Simulation summary

Task: estimate the PBE0-D3(BJ)//ωB97X-D3(BJ) result for gaseous P4 (name: tetraphosphorus).
Answer: vertical IE 9.63 eV

Q: What does rev-vdW-DF2 give for Co substitution at W paired with a neighbouring H adatom, free-standing 2D 2H-WS2 (remark: such values missed their lab check)?
A: The (−/2−) defect level above the top of the valence band is 2.32 eV, the (−/2−) defect level below the bottom of the conduction band is -0.45 eV and the vacuum-aligned ε(-1/-2) is -3.61 eV.

Task: estimate the DFT-r2SCAN result for an O atom (bonded to 3 In; 3.89 Å from the defect) at an O vacancy holding one H (charge -1; as H on metal; the missing O was bonded to 1 In, 1 Ga and 2 Zn; nearest metals Ga at 1.5 Å, In at 1.9 Å, Zn at 2.2 Å, In at 3.0 Å and In at 3.6 Å) in amorphous 2:1:2 indium-gallium-zinc oxide (remark: such values missed their lab check; a learned potential made the glass; metals trap two of the electrons, and in HSE06 such forms are almost never as stable as charge +1).
Answer: ¹⁷O quadrupolar coupling constant C_Q 4.81 MHz and η (EFG) 0.79

Task: estimate the DFT-PBEsol result for wurtzite-structure AlN with 16.7% of its cation sites occupied by Gd ((0001) film at 0% biaxial strain, one quasi-random Al40Gd8N48 cell) (remark: not checked against measurements).
Answer: static dielectric constant in the c-plane, strain-clamped 9.94 and static k value along c at fixed strain 12.16

Q: What does r2SCAN+rVV10 give for p-toluidine adsorbed on methylated amorphous SiO2 as a model for SiOCH, with 2.8 Si–CH3 nm⁻² and 1.4 OH nm⁻² (1.45 nm² cell) (remark: one patch of a glass that a learned potential made; the slab may have a lower form)?
A: The d_min(N_molecule–H_surface) is 1.91 angstrom, the d_min(H_molecule–O_surface) is 2.29 angstrom and the Bader net charge of the adsorbate is 0.06 e.

Q: What does CCSD(T)//PBE0-D3(BJ) give for the gas-phase reaction In(SH)3 → In(SH)2 + SH (remark: not checked against measurements)?
A: The BDE at 298 K is 297.5 kJ/mol.

Task: estimate the r2SCAN+rVV10 result for a 3-layer stack of H-MoTe2 in AbA BcB CbC stacking (sites lettered from the bottom, anions in capitals).
Answer: vdW gap d_vdW between layers 1 and 2 from the bottom (atomic plane to atomic plane) 3.569 angstrom and vdW gap d_vdW between layers 2 and 3 from the bottom (atomic plane to atomic plane) 3.527 angstrom

Q: What does RPBE give for a single Ru adatom on the hcp Ru (10-12) surface (in a larger cell of 128 sites, ideal cut, lowest-energy termination) (remark: the same calculation in r2SCAN missed its lab check; uses lower magnetic states in which it wasn't relaxed)?
A: The Em (∥ [010]) is 0.90 eV and the migration energy perpendicular to [010] is 1.59 eV.

Q: What does rev-vdW-DF2 give for Ta(OMe)5 adsorbed on bare Cu(111) (coverage 0.67 per nm², intact) (remark: the same calculation in r2SCAN+rVV10 missed its lab check; counts from the monomer, though the vapour can be largely dimers)?
A: The adsorption energy (negative if bound) is -0.99 eV.

Q: What does PBEsol + Boltzmann transport give for D022 VNi3 [I4/mmm] (remark: the same calculation in r2SCAN missed its lab check)?
A: The phonon-limited electrical resistivity along a at 373 K is 18.3 uOhm cm, the ρc(373 K), phonon-limited is 17.6 uOhm cm and the orientationally averaged phonon-limited resistivity at 373 K is 18.1 uOhm cm.

Q: What does HSE06 on r2SCAN geometries give for bulk Ge (Fd-3m) containing Ga_Ge defects at a site fraction of 1.85% (8.1×10²⁰ cm⁻³) (periodic array of neutral dopants, at the undoped r2SCAN lattice, no spin-orbit coupling, conduction band edge taken at L) (remark: not checked against measurements)?
A: The Γ-valley offset from the conduction band edge in the undoped material is -0.035 eV, the shift of the Γ-point conduction band valley relative to EC after doping is 0.016 eV, the Δ-valley energy at 0.81 Γ–X relative to the CBM (undoped) is 0.318 eV and the doping-induced shift of the conduction band valley at 0.81 of the way from Γ to X relative to the band edge is -0.009 eV.

Q: What does DFT-r2SCAN give for As at the O position in alpha-Al2O3 (charge +1, atom: As with 1 O at 1.98 Å and 3 Al at 2.21 to 2.27 Å, part of the defect)?
A: The As Bader charge q (ground state) is -0.88 e.